## Ni₂ZrSn (space group Fm3̄m, no. 225)
DFT-HSE06 results
theoretical energy band gap: 0.00 eV
experimental value: band gap = 0 eV (Heusler, a metal, no gap)

## CrMoF₅ (space group P2₁/c, no. 14)
DFT-HSE06 results
theoretical energy band gap: 3.96 eV

## Ca₂MnAsO₆ (space group P2₁/m, no. 11)
DFT-HSE06 results
theoretical energy band gap: 2.84 eV

## CeNiRhAs₂ (space group P4/nmm, no. 129)
DFT-r2SCAN results
theoretical energy band gap: 0.00 eV

## KCoNpCl6 (space group P312)
DFT-HSE06 results
theoretical energy band gap: 2.71 eV

## Sc₄Ir₂Cu₃ (space group P3̄m1, no. 164)
DFT-r2SCAN results
theoretical energy band gap: 0.00 eV

## Ba₄HfN₄ (space group P1̄, no. 2)
DFT-HSE06 results
theoretical energy band gap: 1.82 eV

## K6U2Mo4O21 (space group P-1)
DFT-r2SCAN results
theoretical energy band gap: 2.56 eV